First-principles data

MACE-MPA-0 (machine-learned potential) predicts that Ti4In2CO (#164) ((0001) plane strained biaxially by -0.5%) has a total energy per atom referenced to zero strain of 0.571 meV per atom and an average of the two in-plane principal stresses (tension taken as positive) of -1.190 GPa.
DFT-PBE gives In4GaAlP6 (#6) (uniaxial [100] strain of +3%) a longest P–X distance (X = first-shell neighbor) of 2.624 Å and an average Poisson strain of -0.737 %.
PET-MAD-S 1.6 (machine-learned potential) gives MgHg4S5 (#82) a G_VRH of 13.32 GPa, an aggregate Young's modulus Y (VRH) of 36.95 GPa, a C11 of 68.49 GPa, a C12 of 45.09 GPa, a C13 of 50.09 GPa and a C33 of 63.84 GPa.
MACE-MPA-0 (machine-learned potential) gives Pt8In2Te (#123) an E_form of -0.30 eV/atom.
SevenNet-0 (machine-learned potential) predicts that MgZnO2 (#65) (initial structure: Cmmm, form 1) has a G_VRH of 34.43 GPa and an aggregate Young's modulus Y (VRH) of 93.73 GPa.
PET-OMat-S+D3(BJ) (machine-learned potential) gives HfZr3Se8 (#164) ((0001) plane strained biaxially by +0.8%) a cell volume per atom of 24.7 Å3/atom.
WC gives HfSi5C6 (P3m1) a calculated direct gap E_g,dir of 1.084 eV.
SevenNet-l3i5+D3(BJ) (machine-learned potential) gives ScAl3N4 (#156) a lowest optical phonon frequency at Γ (imaginary shown as negative) of 113.0 cm-1.
DFT-PBEsol gives Ga2NP (#156) ((0001) plane strained biaxially by -2.4%) a cell volume per atom of 14.9 Å3/atom.
DFT-r2SCAN predicts that Li4Cr2O5 (Fddd) has a net spin moment of 0.00 μ_B/atom.
LAK predicts that YScH6O6 (#174) has a directionally averaged hole effective mass (harmonic mean) of 1.140 m0.
r2SCAN+rVV10 predicts that CuGaO2 (#36) ((001) plane strained biaxially by +1.5%) has a D(E) averaged from about 0.2 eV below to about 0.2 eV above E_F of 0.333 states/eV per atom.
SevenNet-l3i5 (machine-learned potential) predicts that Al2AsSb (P-4m2) (-2% uniaxial strain along [100]) has a total energy per atom referenced to zero strain of 2.124 meV per atom and a uniaxial stress σ (positive in tension) of -1.282 GPa.
MACE-MPA-0 (machine-learned potential) gives VNbO4 (#115) a C11 of 375.2 GPa, a C12 of 259.3 GPa, a C13 of 89.26 GPa, a C33 of 298.0 GPa and a C44 of -16.71 GPa.
DFT-PBEsol gives ZrGe3O8 (C222) a cell volume per atom of 11.5 Å3/atom.
DFT-PBE gives MnZn4 (#229) (remark: not the ground state; doubtful) a D(E) averaged from about 0.4 eV below to about 0.4 eV above E_F of 0.727 states/eV per atom.